Simulation summary

Crystal & Space group & Case & Method & Remark & Result \\
\hline
Al4Sb3As & P-43m & Li on Al's site, an ordered alloy, with the pure elements as reservoirs & HSE06 hybrid DFT & not converged with the cell's size; not checked against measurements & formation energy at the VBM for charge state 0 1.79 eV \\
YAG (Y3Al5O12) & Ia-3d & Sc on Y's site, in the growth that favours it most, with chemical potentials relative to the elements of -8.01 eV for Sc and -8.43 eV for Y & r2SCAN with HSE06 band edges + a polaron self-interaction correction & not checked against measurements & formation energy at the VBM for charge state +1 -0.63 eV \\
Al7BN8 & Cm & interstitial Ar, an ordered alloy, in the growth that favours it most, with chemical potentials relative to the elements of 0 eV for Ar & r2SCAN with HSE06 band edges & a lower state may be missing; not checked against measurements & formation energy at the VBM for charge state 0 8.09 eV; formation energy at the VBM for charge state -1 11.92 eV; formation energy at the VBM for charge state -2 16.11 eV; midgap formation energy 8.09 eV \\
ZrSiO4 & I41/amd & B on Zr's site, in the growth that favours it most, with chemical potentials relative to the elements of -4.7 eV for B and -9.29 eV for Zr & r2SCAN with HSE06 band edges + a polaron self-interaction correction & not checked against measurements & formation energy at the VBM for charge state 0 5.30 eV \\
Si2CN4 & Aea2 & interstitial Ni, in the growth that favours it most, with chemical potentials relative to the elements of 0 eV for Ni & r2SCAN with HSE06 band edges & a lower state may be missing; an unsure finite-size correction; not checked against measurements & formation energy at the VBM for charge state +2 -1.90 eV; formation energy at the VBM for charge state -3 16.11 eV; formation energy at the VBM for charge state -4 22.50 eV \\
ordered Hf0.5Zr0.5O2 & P2_1 & Re_Hf, ordered alloy, chemical potentials referenced to the elemental phases & HSE06 hybrid DFT & a hybrid suits this metal reservoir poorly; not checked against measurements & formation energy at the VBM for charge state -1 12.11 eV; formation energy at the VBM for charge state -3 21.67 eV \\
sphalerite (ZnS) & - & C_Zn, dopant-favourable growth limit, (Δμ_C, Δμ_Zn) = (0, -1.97) eV with respect to the elements & r2SCAN with HSE06 band edges & not checked against measurements & formation energy at the VBM for charge state +2 2.30 eV; formation energy at the VBM for charge state +1 3.04 eV; formation energy at the VBM for charge state 0 4.94 eV; formation energy at the VBM for charge state -1 7.17 eV; formation energy at the VBM for charge state -2 10.43 eV; midgap formation energy 4.73 eV \\
ordered GeSe0.25S0.75 & P-1 & Mg_Ge, chemically ordered alloy, 2i position with 3 sulfur neighbours averaging 2.44 Å away, growth most favourable to incorporation there, magnesium and germanium chemical potentials of -2.93 and 0 eV with respect to their elemental values & r2SCAN+rVV10 with HSE06 band edges & not checked against measurements & formation energy at the VBM for charge state 0 0.97 eV; midgap formation energy 0.97 eV \\
rhombohedral Sb2Te3 & R-3m & Pt on Sb's site, in the growth that favours it most, with chemical potentials relative to the elements of -1.14 eV for Pt and -0.23 eV for Sb & r2SCAN+rVV10 with HSE06 band edges & an unsure finite-size correction; a lower state may be missing; not checked against measurements & formation energy at the VBM for charge state 0 1.26 eV; formation energy at the VBM for charge state -1 1.43 eV; midgap formation energy 1.21 eV \\
ordered Ga0.75Al0.25P & P-43m & Sn_P, alloy with ordered site occupancies, growth conditions best suited to forming the defect, μ_Sn − μ_Sn(elemental) = 0 eV, μ_P − μ_P(elemental) = -1.05 eV & r2SCAN with HSE06 band edges & not checked against measurements & formation energy at the VBM for charge state +2 1.55 eV; formation energy at the VBM for charge state +1 1.44 eV; formation energy at the VBM for charge state 0 1.87 eV; formation energy at the VBM for charge state -1 2.66 eV; midgap formation energy 1.52 eV \\
zinc-blende BP & F-43m & vanadium (V, which isn't a vacancy) on B's site, in the growth that favours it most, with chemical potentials relative to the elements of -1.72 eV for V and -0.84 eV for B & r2SCAN with HSE06 band edges & not checked against measurements & formation energy at the VBM for charge state +1 4.15 eV; formation energy at the VBM for charge state 0 4.23 eV; formation energy at the VBM for charge state -1 6.73 eV; formation energy at the VBM for charge state -2 9.09 eV; midgap formation energy 4.23 eV \\
Zn4SeS3 & P-43m & Mo on Zn's site, an ordered alloy, in the growth that favours it most, with chemical potentials relative to the elements of 0 eV for Mo and -0.5 eV for Zn & r2SCAN with HSE06 band edges & an unsure finite-size correction; not checked against measurements & formation energy at the VBM for charge state +3 0.24 eV \\
clausthalite (PbSe) & - & Mn_i, under the most favourable growth conditions for the dopant, Δμ_Mn = -0.66 eV relative to the elemental phase & r2SCAN+rVV10 with HSE06 band edges & a lower state may be missing; not checked against measurements & formation energy at the VBM for charge state +2 -0.01 eV; midgap formation energy 0.71 eV \\
α-quartz GeO2 & P3121 & Li on Ge's site, in the growth that favours it most, with chemical potentials relative to the elements of -3.34 eV for Li and -3.08 eV for Ge & r2SCAN with HSE06 band edges & not converged with the cell's size; not checked against measurements & formation energy at the VBM for charge state +3 0.60 eV \\
YAl3N4 & Cm & Rh_Y, alloy with ordered site occupancies, growth conditions best suited to forming the defect, μ_Rh − μ_Rh(elemental) = -0.1 eV, μ_Y − μ_Y(elemental) = -2.89 eV & r2SCAN with HSE06 band edges & the host itself is unstable; the chemical potentials are unsure; not checked against measurements & formation energy at the VBM for charge state +2 -0.92 eV; formation energy at the VBM for charge state +1 0.08 eV; formation energy at the VBM for charge state 0 1.97 eV; formation energy at the VBM for charge state -1 4.56 eV; formation energy at the VBM for charge state -2 8.02 eV; midgap formation energy 1.93 eV \\
FeSi-type RuSi & P213 & interstitial Mn, in the growth that favours it most, with chemical potentials relative to the elements of -0.42 eV for Mn & r2SCAN with HSE06 band edges & an unsure finite-size correction; a lower state may be missing; not checked against measurements & formation energy at the VBM for charge state +3 3.97 eV; formation energy at the VBM for charge state +2 4.13 eV; formation energy at the VBM for charge state +1 4.51 eV; formation energy at the VBM for charge state 0 4.92 eV; formation energy at the VBM for charge state -1 5.47 eV; midgap formation energy 4.87 eV \\